Calculations on a loss peak (mostly the O-H stretch of weakly hydrogen-bonded OH bonded to Si; the lower in wavenumber of 2 such) in the infrared difference spectrum (after less before, reacting groups only, field normal to the surface, 20 cm-1 line width) of the step O-H* + SiMe3(OEt) → O-SiMe2(OEt)* + CH4 on (101) surface of α-cristobalite SiO₂ with 4.9 Q³ silanols/nm² (1.6 nm² cell) with r²SCAN+rVV10 (remark: such values missed their lab check in r2SCAN+rVV10; the product may have lower forms) yield a ν̃_harm of 3696 cm-1.
Calculations on a loss peak (mostly the antisymmetric C-H stretch of CH3 bonded to Si) in the infrared difference spectrum (after less before, reacting groups only, field normal to the surface, 20 cm-1 line width) of the step Cl* + SiMe3* → SiMe3Cl (earlier: SiMe3Cl dissociates at its bond to Cl) on bare Mo(110) (1.1 nm² cell) with r²SCAN+rVV10 (remark: such values missed their lab check in r2SCAN+rVV10; the product may have lower forms) yield a ν̃_harm of 3083 cm-1.
With rev-vdW-DF2, we obtain for the band of the Si-C stretch of CH3 bonded to Si (one mode per cell) at the reacting site after the step SiH3CH3(g) → SiH3* + CH3* (at two bonded surface atoms (bare Si and bare Si)) on otherwise hydrogen-terminated Si(110) surface (1.3 nm² cell) (remark: the product may have lower forms) a ν̃_harm of 663 cm-1.
Calculations on the band of the bend of CH bonded to two C, Ir and Pt (mixed with the C-C stretch of CH bonded to two C and Pt; C-C stretch of CH2 bonded to C and Ir; the highest in wavenumber of 4 such; one mode per cell) at the reacting site after the step Pt(MeCp)Me3 → C9H15Pt* + H* (Pt(MeCp)Me3 dissociates at a C-H bond of the ring's methyl) on Ir(111) + 1/4 ML O (fcc hollows, 2×2) (1.0 nm² cell) with rev-vdW-DF2 (remark: such values missed their lab check in r2SCAN+rVV10; the product may have lower forms) yield a ν̃_harm of 1163 cm-1.
Calculations on the band of the Al-O stretch of OH bonded to Al (mixed with the Al-O stretch of O bonded to Al, Ga and Zn; the higher in wavenumber of 2 such; one mode per cell) at the reacting site after the step O-AlMe(OiPr)* + H2O → O-Al(OH)(OiPr)* + CH4 (earlier: AlMe2(OiPr) monomer binds at O-H and loses Me as CH4) on amorphous InGaZnO4 with 6.9 OH per nm² (1.2 nm² cell) with GGA-PBEsol (remark: such values missed their lab check in r2SCAN+rVV10; one small patch, and a learned potential made the glass; the product may have lower forms) yield a ν̃_harm of 879 cm-1.
With HSE06 at r²SCAN's lattice, we obtain for a Be–vacancy defect pair (BeGa–VO) in monoclinic gallium oxide (charge -1, at a 6-fold site of Ga and a 3-fold site of O, C1 but nearly Cs symmetry, local vibrational mode: the highest of 2) (remark: its lab check passed, but had no case like this) a ν_harm of 910 cm-1.
Calculations on the band of the symmetric Mo-Cl stretch of Cl bonded to Mo and Rh (mixed with the Rh-Cl stretch of Cl bonded to Mo and Rh; one mode per cell) at the reacting site after the step MoCl5 → MoCl4* + Cl* on Rh(111) (clean) (1.0 nm² cell) with rev-vdW-DF2 (remark: such values missed their lab check in r2SCAN+rVV10; the product may have lower forms) yield a ν̃_harm of 311 cm-1.
With r²SCAN+rVV10, we obtain for the band of the wag of BH2 bonded to Ge (one mode per cell) at the reacting site after the step BH3(g) → BH2* + H* (at two bonded surface atoms (bare Ge and bare Ge)) on otherwise hydrogen-terminated Ge(110) surface (1.4 nm² cell) (remark: the product may have lower forms) a ν̃_harm of 861 cm-1 and an ω_harm (D in place of H) of 677 cm-1.
Calculations on the band of the antisymmetric deformation of CH3 bonded to Si (6 modes per cell) at the reacting site after the step SiMe3Cl → SiMe3* + Cl* on bare monoclinic HfO2(-111) (1.3 nm² cell) with r²SCAN+rVV10 (remark: such values missed their lab check in r2SCAN+rVV10; the product may have lower forms) yield an intensity-weighted band center in the harmonic approximation of 1457 cm-1 and an ω_harm (D in place of H) of 1051 cm-1.
Calculations on a H interstitial (Hᵢ) in quartz-type germanium dioxide (charge +1, C1 symmetry, local vibrational mode: the 2nd highest of 3, a bend or wag of H across its bond to O) with r²SCAN yield a ν_harm of 1241 cm-1 and an ω_harm (¹⁶O→¹⁸O, one O at 0.99 Å from defect H) of 1236 cm-1.
Calculations on the band of the C-C stretch of CH bonded to two C (mixed with the bend of CH bonded to two C and Co; the highest in wavenumber of 4 such; 2 modes per cell) at the reacting site after the step aniline → NHPh* + H* (aniline dissociates at a bond to H) on Co(0001) (clean) (0.8 nm² cell) with rev-vdW-DF2 (remark: such values missed their lab check in r2SCAN+rVV10; the product may have lower forms) yield an intensity-weighted band center in the harmonic approximation of 1418 cm-1.
Calculations on a Ge–Si defect pair (GeY–SiY) in cubic yttrium oxide (charge +2, C1 symmetry, local vibrational mode: the highest of 4 found about its light atoms, mainly a stretch of O-Si) with r²SCAN (remark: its lab check passed, but had no case like this) yield a ν_harm of 831 cm-1, a harmonic wavenumber for ²⁸Si → ³⁰Si isotopic substitution at the Si atom of the defect of 823 cm-1 and an ω_harm (¹⁶O→¹⁸O, one O at 1.66 Å from defect Si) of 804 cm-1.